Calculated properties

* SrBiCoRuO₆ (space group Pc, #7): hybrid DFT (HSE06) calculated bandgap 2.0 eV